DFT results

With GGA-PBEsol, we obtain for a rutile cell of 8 TiO$_{2}$ formula units with 1 Ti replaced with Al and 1 H inserted interstitially (lowest-energy arrangement considered, (101) film with in-plane lattice parameters fixed to those of MoO$_{2}$, SG P1) (remark: not checked against measurements; for one orientation of the dopants; the film keeps a shear from its dopants' order) an in-plane strain imposed via the basal lattice parameter (positive = tensile) of 5.64 % and an in-plane strain ε$_{∥}$ applied via c (> 0 for tension) of -5.50 %.